Task: estimate the rev-vdW-DF2 result for substitutional Ga at a lattice site 5.2 Å below the ferromagnetic Ni(100) surface.
Answer: vertical position of Ga above the clean surface's outermost atoms -5.17 Å, off-center displacement of Ga 0.02 Å, nearest-neighbor Ga–Ni distance 2.48 Å, Bader charge of the gallium atom 0.42 e, change in slab magnetic moment Δμ -2.2 Bohr magnetons and maximum host-atom displacement 0.05 Å